Simulation summary

compound; system; functional; result
Ca-doped polar orthorhombic ZrO₂ (Pca2₁) with Ca on 3.12% of cation sites and charge-compensating vacancies on 1.56% of O sites; (111) layer biaxially strained by +1%, one Zr₃₁CaO₆₃ quasirandom cell, no configurational averaging; r²SCAN+rVV10; "average AIM (Bader) charge of Ca 1.58 e; average AIM (Bader) charge of Zr 2.69 e; average AIM (Bader) charge of O -1.35 e"
Hf₀.₅Zr₀.₅O₂ + 3.12 at.% Ca (cation basis), orthorhombic Pbca, antipolar, with 1.56% of O sites empty to balance the dopant charge; polar-phase (001) in-plane lattice, ε_∥ = +2%, this phase in its lowest-energy epitaxial orientation, single quasirandom Zr₁₆Hf₁₅CaO₆₃ supercell; r²SCAN+rVV10; "average AIM (Bader) charge of Ca 1.59 e; average AIM (Bader) charge of Hf 2.73 e; average AIM (Bader) charge of Zr 2.69 e; average AIM (Bader) charge of O -1.36 e"
tetragonal ZrO₂ in P42/nmc with Ca at 3.12% of the cation sites, compensating O vacancies at 1.56% and non-compensating O vacancies at 1.56% of the O sites; relaxed lattice parameters and positions (zero stress), one Zr₃₁CaO₆₂ SQS, no configurational averaging; r²SCAN+rVV10; "average AIM (Bader) charge of Ca 1.58 e; average AIM (Bader) charge of Zr 2.66 e; average AIM (Bader) charge of O -1.35 e"
Ca-doped polar orthorhombic HfO₂ (Pca2₁) with Ca on 3.12% of cation sites and charge-compensating vacancies on 1.56% of O sites; (111) layer biaxially strained by +2%, one Hf₃₁CaO₆₃ quasirandom cell, no configurational averaging; r²SCAN+rVV10; "average AIM (Bader) charge of Ca 1.58 e; average AIM (Bader) charge of Hf 2.73 e; average AIM (Bader) charge of O -1.37 e"
polar orthorhombic (Pca21) Hf0.5Zr0.5O2 with Ca on 6.25% of the cation sites and W on 6.25% of the cation sites; stress-free, one quasi-random Hf14Zr14Ca2W2O64 cell; r²SCAN+rVV10; "average AIM (Bader) charge of Ca 1.58 e; average AIM (Bader) charge of Hf 2.73 e; average AIM (Bader) charge of Zr 2.69 e; average AIM (Bader) charge of W 3.13 e; average AIM (Bader) charge of O -1.33 e"